Calculated properties

With GGA-PBE, we obtain for vanadium selenide (V₃Se₇) in C2/m a largest site-resolved magnetic moment of 0.55 Bohr magnetons, a spontaneous magnetization of 0.04 T, a magnitude of the spin polarization at the Fermi level of 6 % and an energy gain of the FM state over the most stable alternative spin configuration of -3 meV per magnetic atom.
Calculations on rubidium lithium barium hydride (Rb₂Li₄Ba₃H₁₁) in I4/mmm with GGA-PBE yield a magnetization M of 0.0 μ_B/atom.
Calculations on Cr2S2BrCl in P3m1 (transition: Curie) with r2SCAN+rVV10 fit to orders, mean field yield a mean-field Curie temperature from energy mapping of 562 K.
With r2SCAN+U, we obtain for strontium lanthanum scandium oxide (SrLaScO₄) in Cmc2₁ a formation energy per atom of -3.6 eV per atom.
With rev-vdW-DF2, we obtain for BNI in P2₁/c a calculated density of 4.25 g cm⁻³ and a decomposition energy (negative if stable) of 8 meV atom⁻¹.
Calculations on scandium manganese iron silicide (ScMnFe₄Si₄) in Pmc2₁ with r²SCAN yield a calculated density of 5.71 g cm⁻³, a decomposition energy (negative if stable) of 41 meV atom⁻¹ and a cohesive energy E_c of 4.86 eV per atom.
Calculations on lithium nickel vanadium fluoride (LiNiVF₇) in P1̄ with r2SCAN+U yield a V/N of 11 Å³ per atom.
With r2SCAN+U fit to orders, Monte Carlo, we obtain for SmMnO3 in Pnma a T_C (energy-mapping method) of 132 K.
Calculations on Cr₅RbTe₄Se₄ in C2/m (transition: Curie) with PBE force theorem, mean field yield a Curie temperature T_C in the mean-field approximation (force theorem) of 259 K.
With r²SCAN, we obtain for tantalum beryllium boride (TaBeB) in P6̄m2 a V/N of 10 Å³ per atom.
Calculations on Fe₂BeSCl₄ in I4₁/amd with r2SCAN+U yield a V/N of 22 Å³ per atom.
Calculations on Li4Ga in I4/m with GGA-PBE yield a calculated VBM–CBM gap of 0.0 eV.